Computed values

Calculations on Ti at the Σ3(111)[1-10] coherent twin boundary in fcc Ir (substitutional at Ir site, 1.3 solute atoms/nm²) with PBEsol + Landauer transport (remark: the same calculation in r2SCAN missed its lab check on pure metals' clean boundaries; may not be converged) yield a specific resistance added to the clean boundary's of 0.0899 fΩ m², a specific resistance of 0.186 fΩ m², a mean electron reflection probability of 26.3 % and a Landauer conductance per area of 1.411 ×10¹⁵ S/m².